Sr4Zr3TiO12 in Im-3m, cubic by PBE+U (remark: doubtful: it includes the strain energy of another functional's geometry) -> energy of mixing from SrTiO3 and SrZrO3 in the Pm-3m structure 9.073 meV/atom
Sr2ZrTiO6 in Fm-3m, cubic by PET-OMAD-S (machine-learned potential) (remark: doubtful: the cell and its end members may not have kept one structure) -> energy of mixing from SrTiO3 and SrZrO3 in the Pm-3m structure 0.912 meV/atom